zinc-blende GaP (space group F-43m), vacancy of Ga next to a vacancy of P, charge +1, spin 1/2, about Cs symmetry, nucleus: P with 3 Ga at 2.35 Å, with the most spin
functional: DD-PBE0 on HSE06 geometries
remark: the isotropic part lacks core polarization
isotropic ³¹P hyperfine coupling a: 390 MHz
axial ³¹P hyperfine coupling b (A∥ = a + 2b): 179 MHz